DFT results

crystal  system  method  remark  result
methyl-terminated amorphous SiO₂ (model SiOCH, 2.8 Si-CH₃ nm⁻² and 1.4 OH nm⁻²) with MoCl₅ chemisorbed via O-H* + MoCl₅ → O-MoCl₄* + HCl  reaction MoCl4* + H2 → MoHCl3* + HCl, surface cell area 1.45 nm², p = 10 Pa  transition-state theory on HSE06-D3(BJ)//r2SCAN+rVV10  not checked against measurements; from a constrained structure, not a true saddle; one patch of a glass that a learned potential made; the reference surface relaxed to a lower form; the slab may have a lower form; with estimated vibrations  Arrhenius activation energy of the reaction from the adsorbed state at 250 °C 0.58 eV; decadic logarithm of the rate coefficient in s⁻¹ for reaction out of the adsorbed state at 250 °C 5.1; log10 of the reactive sticking probability at 250 °C -7.1
a-Si₂N₂O with mixed termination (1.7 NH₂ + 3.4 OH + 3.4 NH per nm²)  reaction AsH3 → AsH2* + H* (with the H going to the surface's N or O, opening one of the surface's Si-N bonds), surface cell area 1.18 nm², p = 10 Pa  transition-state theory on HSE06-D3(BJ)//r2SCAN+rVV10  r2SCAN+rVV10 missed its lab check on sticking probabilities; its edge-sharing tetrahedra may be unusually reactive; one patch of a glass that a learned potential made; the slab has a lower form  Arrhenius activation energy of the reaction from the adsorbed state at 250 °C 1.80 eV; decadic logarithm of the rate coefficient in s⁻¹ for reaction out of the adsorbed state at 250 °C -5.9; log10 of the reverse rate constant in s⁻¹ at 250 °C -2.8; log10 of the forward rate per site in s⁻¹ at 250 °C, ignoring the reverse reaction -13.5